Simulation summary

orthorhombic Rb$_2$CoF$_5$ [Pmmm] by r2SCAN+U shifted to the HSE06 gap → RI (long-wavelength limit) 1.46, electronic dielectric constant 2.14, refractive index at 589 nm 1.48, Δn(λ → ∞) 0.024, birefringence at a wavelength of 589 nm 0.028, reciprocal dispersive power 38
monoclinic RbIn$_5$S$_8$ [C2/m] by r2SCAN shifted to the HSE06 gap → RI (long-wavelength limit) 2.50, electronic dielectric constant 6.23, refractive index at 589 nm 2.69, Δn(λ → ∞) 0.038, birefringence at a wavelength of 589 nm 0.059, photon energy at which the direct absorption coefficient reaches 1 μm⁻¹ 2.70 eV
monoclinic Rb$_3$BiCl$_6$ [P2$_1$/c] by r2SCAN+rVV10 shifted to the HSE06 gap → RI (long-wavelength limit) 1.74, electronic dielectric constant 3.02, refractive index at 589 nm 1.78, Δn(λ → ∞) 0.009, birefringence at a wavelength of 589 nm 0.011, reciprocal dispersive power 25
orthorhombic ScTaCo$_2$Bi$_2$ [Pmn2$_1$] by r2SCAN shifted to the HSE06 gap → RI (long-wavelength limit) 4.29, electronic dielectric constant 18.4, refractive index at 589 nm 5.91, Δn(λ → ∞) 0.037, birefringence at a wavelength of 589 nm 0.393, photon energy at which the direct absorption coefficient reaches 1 μm⁻¹ 1.60 eV
monoclinic Li$_3$NpSe$_4$ [P2/c] by r2SCAN shifted to the HSE06 gap → RI (long-wavelength limit) 3.41, electronic dielectric constant 11.6, refractive index at 589 nm 2.63, Δn(λ → ∞) 0.974, birefringence at a wavelength of 589 nm 0.483, photon energy at which the direct absorption coefficient reaches 1 μm⁻¹ 0.98 eV
rhombohedral NaTbSe$_2$ [R-3m] by r2SCAN+rVV10 shifted to the HSE06 gap → RI (long-wavelength limit) 2.36, electronic dielectric constant 5.59, refractive index at 589 nm 2.52, Δn(λ → ∞) 0.131, birefringence at a wavelength of 589 nm 0.177, reciprocal dispersive power 11
rhombohedral BiMg$_2$InO$_6$ [R3] by r2SCAN shifted to the HSE06 gap → RI (long-wavelength limit) 2.08, electronic dielectric constant 4.31, refractive index at 589 nm 2.19, Δn(λ → ∞) 0.051, birefringence at a wavelength of 589 nm 0.054, photon energy at which the direct absorption coefficient reaches 1 μm⁻¹ 2.74 eV
monoclinic Li$_4$BeH$_6$ [Cc] by r2SCAN shifted to the HSE06 gap → RI (long-wavelength limit) 1.71, electronic dielectric constant 2.91, refractive index at 589 nm 1.74, Δn(λ → ∞) 0.024, birefringence at a wavelength of 589 nm 0.027, reciprocal dispersive power 27
K2HfGe2O7 [C2/c] by r2SCAN shifted to the HSE06 gap → RI (long-wavelength limit) 1.74, electronic dielectric constant 3.02, refractive index at 589 nm 1.76, Δn(λ → ∞) 0.049, birefringence at a wavelength of 589 nm 0.052, reciprocal dispersive power 51
ULa₂S₅ [Pnma, No. 62] by r2SCAN shifted to the HSE06 gap → RI (long-wavelength limit) 2.65, electronic dielectric constant 7.02, refractive index at 589 nm 2.90, Δn(λ → ∞) 0.129, birefringence at a wavelength of 589 nm 0.113, photon energy at which the direct absorption coefficient reaches 1 μm⁻¹ 1.75 eV
monoclinic C$_8$H$_8$N$_4$O$_2$S [Cc] by r2SCAN+rVV10 shifted to the HSE06 gap → RI (long-wavelength limit) 1.76, electronic dielectric constant 3.09, refractive index at 589 nm 1.80, Δn(λ → ∞) 0.269, birefringence at a wavelength of 589 nm 0.298, reciprocal dispersive power 27
monoclinic La$_2$W$_3$O$_{12}$ [C2/c] by r2SCAN shifted to the HSE06 gap → RI (long-wavelength limit) 1.98, electronic dielectric constant 3.92, refractive index at 589 nm 2.02, Δn(λ → ∞) 0.052, birefringence at a wavelength of 589 nm 0.056, reciprocal dispersive power 34
columbite-(Fe) (FeNb$_2$O$_6$) by r2SCAN+U shifted to the HSE06 gap → RI (long-wavelength limit) 2.33, electronic dielectric constant 5.41, refractive index at 589 nm 2.46, Δn(λ → ∞) 0.119, birefringence at a wavelength of 589 nm 0.181, photon energy at which the direct absorption coefficient reaches 1 μm⁻¹ 2.53 eV
monoclinic CuFeAu$_2$O$_6$ [C2/c] by r2SCAN+U shifted to the HSE06 gap → RI (long-wavelength limit) 3.09, electronic dielectric constant 9.54, refractive index at 589 nm 3.69, Δn(λ → ∞) 0.345, birefringence at a wavelength of 589 nm 0.438, photon energy at which the direct absorption coefficient reaches 1 μm⁻¹ 1.32 eV
trigonal SrPa$_2$Se$_6$ [P-31m] by r2SCAN+rVV10 shifted to the HSE06 gap → RI (long-wavelength limit) 2.55, electronic dielectric constant 6.51, refractive index at 589 nm 2.88, Δn(λ → ∞) 0.212, birefringence at a wavelength of 589 nm 0.345, photon energy at which the direct absorption coefficient reaches 1 μm⁻¹ 2.54 eV
CuAuF6 [R-3] by r2SCAN shifted to the HSE06 gap → RI (long-wavelength limit) 3.20, electronic dielectric constant 10.2, refractive index at 589 nm 1.76, Δn(λ → ∞) 0.159, birefringence at a wavelength of 589 nm 0.247, photon energy at which the direct absorption coefficient reaches 1 μm⁻¹ 1.48 eV
SrPtWO6 [P312] by r2SCAN shifted to the HSE06 gap + spin-orbit coupling → RI (long-wavelength limit) 2.18, electronic dielectric constant 4.73, refractive index at 589 nm 2.27, Δn(λ → ∞) 0.241, birefringence at a wavelength of 589 nm 0.288, reciprocal dispersive power 16
trigonal Tl$_3$Mg$_2$CoF$_9$ [P-3m1] by r2SCAN+U shifted to the HSE06 gap → RI (long-wavelength limit) 1.76, electronic dielectric constant 3.11, refractive index at 589 nm 1.79, Δn(λ → ∞) 0.000, birefringence at a wavelength of 589 nm 0.000, reciprocal dispersive power 39
trigonal KZnCrCl$_6$ [P-31c] by r2SCAN+U+rVV10 shifted to the HSE06 gap → RI (long-wavelength limit) 1.77, electronic dielectric constant 3.13, refractive index at 589 nm 1.81, Δn(λ → ∞) 0.033, birefringence at a wavelength of 589 nm 0.039, reciprocal dispersive power 28
trigonal Na$_3$MoCl$_6$ [P-31c] by r2SCAN+U+rVV10 shifted to the HSE06 gap → RI (long-wavelength limit) 1.74, electronic dielectric constant 3.04, refractive index at 589 nm 1.78, Δn(λ → ∞) 0.013, birefringence at a wavelength of 589 nm 0.015, reciprocal dispersive power 29; vs observed: refractive index = 1.662 (single crystal, greatest principal value, grain section value)
cubic perovskite BaPaO$_3$ by r2SCAN shifted to the HSE06 gap → RI (long-wavelength limit) 2.10, electronic dielectric constant 4.42, refractive index at 589 nm 2.32, photon energy at which the direct absorption coefficient reaches 1 μm⁻¹ 1.84 eV, computed absorption onset relative to the band gap 0.38 eV, photon energy at which the direct absorption coefficient reaches 10 μm⁻¹ 2.31 eV
tetragonal Cs$_2$TlLaO$_4$ [I-4] by r2SCAN+rVV10 shifted to the HSE06 gap → RI (long-wavelength limit) 1.90, electronic dielectric constant 3.60, refractive index at 589 nm 1.95, Δn(λ → ∞) 0.087, birefringence at a wavelength of 589 nm 0.094, reciprocal dispersive power 22
tetragonal ordered HgBr$_{0.5}$Cl$_{0.5}$ [I4mm] by r2SCAN+rVV10 shifted to the HSE06 gap → RI (long-wavelength limit) 2.31, electronic dielectric constant 5.35, refractive index at 589 nm 2.46, Δn(λ → ∞) 0.578, birefringence at a wavelength of 589 nm 0.730, reciprocal dispersive power 12
cubic Mg$_4$B$_6$O$_{12}$S [I-43m] by r2SCAN shifted to the HSE06 gap → RI (long-wavelength limit) 1.67, electronic dielectric constant 2.80, refractive index at 589 nm 1.69, reciprocal dispersive power 68, photon energy at which the direct absorption coefficient reaches 1 μm⁻¹ 7.31 eV, computed absorption onset relative to the band gap 0.02 eV
triclinic SrAsS$_3$ [P1] by r2SCAN+rVV10 shifted to the HSE06 gap → RI (long-wavelength limit) 2.27, electronic dielectric constant 5.13, refractive index at 589 nm 2.42, Δn(λ → ∞) 0.187, birefringence at a wavelength of 589 nm 0.243, photon energy at which the direct absorption coefficient reaches 1 μm⁻¹ 2.64 eV
monoclinic LaTa$_2$O$_5$N [P2$_1$] by r2SCAN shifted to the HSE06 gap → RI (long-wavelength limit) 2.28, electronic dielectric constant 5.18, refractive index at 589 nm 2.36, Δn(λ → ∞) 0.173, birefringence at a wavelength of 589 nm 0.217, reciprocal dispersive power 21
rhombohedral BaCa$_2$MoO$_6$ [R-3] by r2SCAN shifted to the HSE06 gap → RI (long-wavelength limit) 1.98, electronic dielectric constant 3.93, refractive index at 589 nm 2.06, Δn(λ → ∞) 0.051, birefringence at a wavelength of 589 nm 0.058, reciprocal dispersive power 18
rhombohedral KDySe$_2$ [R-3m] by r2SCAN+rVV10 shifted to the HSE06 gap → RI (long-wavelength limit) 2.27, electronic dielectric constant 5.17, refractive index at 589 nm 2.41, Δn(λ → ∞) 0.123, birefringence at a wavelength of 589 nm 0.168, reciprocal dispersive power 12
rhombohedral Na$_2$TlCeBr$_6$ [R3] by r2SCAN+U shifted to the HSE06 gap → RI (long-wavelength limit) 1.71, electronic dielectric constant 2.91, refractive index at 589 nm 1.73, Δn(λ → ∞) 0.010, birefringence at a wavelength of 589 nm 0.010, reciprocal dispersive power 41
tetragonal RbCaBi [P4/nmm] by r2SCAN shifted to the HSE06 gap + spin-orbit coupling → RI (long-wavelength limit) 2.66, electronic dielectric constant 7.05, refractive index at 589 nm 3.34, Δn(λ → ∞) 0.041, birefringence at a wavelength of 589 nm 0.085, photon energy at which the direct absorption coefficient reaches 1 μm⁻¹ 1.34 eV
triclinic C$_{16}$H$_{14}$N$_4$O$_5$ [P-1] by r2SCAN+rVV10 shifted to the HSE06 gap → RI (long-wavelength limit) 1.83, electronic dielectric constant 3.33, refractive index at 589 nm 1.90, Δn(λ → ∞) 0.272, birefringence at a wavelength of 589 nm 0.301, reciprocal dispersive power 13
titanite-type CaAlSiO$_4$F by r2SCAN shifted to the HSE06 gap → RI (long-wavelength limit) 1.64, electronic dielectric constant 2.69, refractive index at 589 nm 1.65, Δn(λ → ∞) 0.027, birefringence at a wavelength of 589 nm 0.027, reciprocal dispersive power 81